The etch step *RuF + *F → RuF2(g) (the Ru is an adatom, and takes F from the terrace) on RuAl(110) with 1.0 F per nm² on its terrace (surface area of 1.00 nm² per cell) was studied in r²SCAN+rVV10 (remark: r2SCAN+rVV10's magnetism here may be an artefact), where its r(Ru-F) at the TS, bond formed equals 1.91 Å, its Ru–F distance at the saddle point, shorter of two bonds broken by the reaction equals 3.95 Å, its Ru-F distance at the transition state, a bond that the reaction breaks, longer of two equals 3.95 Å and its lower bound on the imaginary frequency of the first-order saddle point equals 69 cm-1.